Within DD-RSH-CAM, a Ru_Zn center in MgZn7Se8 in F-43m (an ordered alloy, on the 4b site with 4 Se neighbours at a mean 2.47 Å) is found to have a closest ruthenium–selenium distance, charge state +2 of 2.35 angstrom, a Ru off-site displacement, q = +2 of 0.04 angstrom, a closest ruthenium–selenium distance, charge state +1 of 2.39 angstrom, a Ru off-site displacement, q = +1 of 0.07 angstrom, a closest ruthenium–selenium distance, charge state 0 of 2.56 angstrom and a Ru off-site displacement, q = 0 of 0.01 angstrom.